Q: What does GGA-PBEsol give for Fe7O8 (R-3m) (-1.5% uniaxial strain along [0001])?
A: The average transverse strain is 0.619 %.

Q: What does GGA-PBEsol give for Pb2CuWO6 (#87) (under uniaxial strain of +3% in the [001] direction)?
A: The average transverse strain is -0.777 %.

Task: estimate the GGA-PBEsol result for HfSi5N8 (#82) (under uniaxial strain of +1.6% in the [001] direction).
Answer: average transverse strain -0.555 %

Task: estimate the GGA-PBE result for TiMoN2 (P-6m2) (+0.5% uniaxial strain along [0001]).
Answer: average transverse strain -0.136 %

Q: What does GGA-PBE give for indium bismuthide (#129) (under uniaxial strain of +2.4% in the [001] direction)?
A: The average transverse strain is -0.663 %.

Q: What does r2SCAN+D3(BJ) give for W4S3Se5 (P3m1) (+0.75% uniaxial strain along [0001])?
A: The average transverse strain is -0.027 %.

Q: What does GGA-PBE give for SnGeSi4 (#156) (under uniaxial strain of -0.75% in the [1-100] direction)?
A: The average transverse strain is 0.151 %.

Q: What does GGA-PBE give for ordered HgSe0.5Te0.5 (#160) (under uniaxial strain of +1% in the [0001] direction)?
A: The average transverse strain is -0.282 %.

Q: What does GGA-PBE give for Sc4GeAlC2 (P-6m2) (-1.5% uniaxial strain along [0001])?
A: The average transverse strain is 0.243 %.

Task: estimate the GGA-PBE result for Na2SrSnO4 (P-6m2) (+0.8% uniaxial strain along [0001]).
Answer: average transverse strain -0.136 %

Q: What does PBE+D3(BJ) give for Mg4H2O5 (#164) (under uniaxial strain of +1.5% in the [1-100] direction)?
A: The average transverse strain is -0.278 %.

Task: estimate the GGA-PBEsol result for BaPtSi3 (#107) (under uniaxial strain of -1.5% in the [001] direction).
Answer: average transverse strain 0.455 %

Task: estimate the GGA-PBEsol result for silver tantalate (#167) (under uniaxial strain of -1.5% in the [0001] direction).
Answer: average transverse strain 0.552 %

Task: estimate the GGA-PBEsol result for delafossite silver aluminate (#166) (under uniaxial strain of -2.4% in the [0001] direction).
Answer: average transverse strain 0.522 %

Q: What does GGA-PBEsol give for BaPbZr2O6 (#123) (under uniaxial strain of -0.8% in the [001] direction)?
A: The average transverse strain is 0.173 %.

Q: What does PBE+D3(BJ) give for tetragonal LaOBiS2 (under uniaxial strain of +1.5% in the [110] direction)?
A: The average transverse strain is -0.369 %.

Task: estimate the GGA-PBE result for ordered Cd0.2Zn0.8Se (#119) (under uniaxial strain of +0.8% in the [110] direction).
Answer: average transverse strain -0.294 %

Task: estimate the GGA-PBEsol result for ordered In0.5Al0.5N (#156) (under uniaxial strain of +0.75% in the [1-100] direction).
Answer: average transverse strain -0.200 %

Task: estimate the GGA-PBE result for Hf2Ni2Sn (#127) (under uniaxial strain of -1% in the [001] direction).
Answer: average transverse strain 0.355 %

Q: What does GGA-PBE give for MgSnAs2 (#160) (under uniaxial strain of +1.5% in the [0001] direction)?
A: The average transverse strain is -0.285 %.

Task: estimate the GGA-PBE result for ordered ZnSe0.4Te0.6 (#119) (under uniaxial strain of -1.5% in the [001] direction).
Answer: average transverse strain 0.534 %

Task: estimate the GGA-PBE result for ReRh (#123) (under uniaxial strain of -1% in the [110] direction).
Answer: average transverse strain 0.346 %

Task: estimate the rev-vdW-DF2 result for PbSnO2 (#99) (under uniaxial strain of +0.5% in the [110] direction).
Answer: average transverse strain -0.148 %

Task: estimate the GGA-PBE result for ordered Sn0.5Ge0.2Si0.3 (#160) (under uniaxial strain of +1.5% in the [0001] direction).
Answer: average transverse strain -0.323 %

Task: estimate the GGA-PBEsol result for Pd3AuCu4 (#25) (under uniaxial strain of -1% in the [001] direction) (remark: doubtful).
Answer: average transverse strain 0.357 %

Task: estimate the LDA result for PbSnSSe (#123) (under uniaxial strain of +1% in the [110] direction).
Answer: average transverse strain -0.085 %

Q: What does r²SCAN give for CdZn2Se3 (#156) (under uniaxial strain of +1% in the [11-20] direction)?
A: The average transverse strain is -0.309 %.

Q: What does GGA-PBE give for InNO4 (#154) (under uniaxial strain of -2% in the [11-20] direction)?
A: The average transverse strain is 0.502 %.

Q: What does GGA-PBEsol give for CuGaSe2 (P4/mmm) (+3% uniaxial strain along [001]) (remark: doubtful)?
A: The average transverse strain is -0.536 %.

Q: What does GGA-PBE give for SrCa3Hg2Sn2 (P-4m2) (+1.5% uniaxial strain along [001])?
A: The average transverse strain is -0.266 %.

Q: What does GGA-PBE give for InGaNAs (#160) (under uniaxial strain of -1% in the [0001] direction)?
A: The average transverse strain is 0.220 %.

Q: What does GGA-PBE give for tetragonal lead titanate (#99) (under uniaxial strain of -1.6% in the [001] direction)?
A: The average transverse strain is 0.304 %.